{"compound": "triclinic BaAsO3", "space_group": "P1, no. 1", "method": "r²SCAN", "hole mass m_h at 7° off the b-axis [mₑ]": 1.5, "hole eff. mass (8° from a) [mₑ]": 22}